| Compound | Space group | Case | Theory | Binding energy from the valence band top [eV] |
|---|---|---|---|---|
| spinel MnFe<sub>2</sub>O<sub>4</sub> | Fd-3m, cubic | Fe(2p3/2) photoemission peak | DFT-HSE06 | 707.78 |